DFT results

compound, symmetry, case, functional, remark, isotropic ⁵³Cr hyperfine coupling a [MHz], axial ⁵³Cr hyperfine coupling b (A∥ = a + 2b) [MHz]
wurtzite GaN, -, "Cr_{Ga} defect, charge 0, spin 3/2, about C1 symmetry, nucleus: Cr with 4 N at 1.95 to 1.99 Å, part of the defect and with the most spin", DFT-HSE06, "transition-metal guests' couplings missed their lab check; the orbital term is left out, and may be large", 21.5, 4.89
m-HfO2, -, "Cr_{Hf} defect, charge -1, spin 3/2, about C1 symmetry, nucleus: Cr with 6 O at 1.92 to 2.23 Å, part of the defect and with the most spin", r2SCAN on HSE06 geometries, "transition-metal guests' couplings missed their lab check; the orbital term is left out, and may be large; in a test radical the isotropic part was over 25% off the all-electron value", 29.1, -1.01
β-N4Si3, -, "Cr_{Si} defect, charge -2, spin 2, about Cs symmetry, nucleus: Cr with 4 N at 1.94 to 2.00 Å, part of the defect and with the most spin", r2SCAN on HSE06 geometries, "transition-metal guests' couplings missed their lab check; the orbital term is left out, and may be large; in a test radical the isotropic part was over 25% off the all-electron value", 17.9, 5.25
α-quartz O2Si, -, "Cr_{Si} defect, charge -2, spin 2, about C2 symmetry, nucleus: Cr with 4 O at 1.97 to 1.98 Å, part of the defect and with the most spin", PBEsol on HSE06 geometries, "transition-metal guests' couplings missed their lab check; the orbital term is left out, and may be large", 15.4, -4.42
α-Al2O3, -, "Cr_{Al} defect, charge 0, spin 3/2, about C3 symmetry, nucleus: Cr with 6 O at 1.94 to 1.99 Å, part of the defect and with the most spin", PBEsol on HSE06 geometries, "transition-metal guests' couplings missed their lab check; the orbital term is left out, and may be large", 27.6, -0.25
bixbyite In2O3, Ia-3, "Cr_{In} defect, charge +1, spin 1, on the In site with 6 O at a mean 2.19 Å, about C2 symmetry, nucleus: Cr with 6 O at 1.90 to 2.12 Å, part of the defect and with the most spin", DFT-HSE06, "transition-metal guests' couplings missed their lab check; the orbital term is left out, and may be large", 27.7, -7.16
Si-I, -, "Cr_{Si} defect, charge -1, spin 3/2, about C3v symmetry, nucleus: Cr with 4 Si at 2.43 Å, part of the defect and with the most spin", r2SCAN on HSE06 geometries, "transition-metal guests' couplings missed their lab check; the orbital term is left out, and may be large; in a test radical the isotropic part was over 25% off the all-electron value", -5.68, -3.17
beta-Ga2O3, C2/m, "Cr_{Ga} defect, charge +1, spin 1, on the Ga site with 6 O at a mean 2.00 Å, about Cs symmetry, nucleus: Cr with 6 O at 1.85 to 2.02 Å, part of the defect and with the most spin", DD-PBE0 on HSE06 geometries, "transition-metal guests' couplings missed their lab check; the orbital term is left out, and may be large", 29.0, -9.48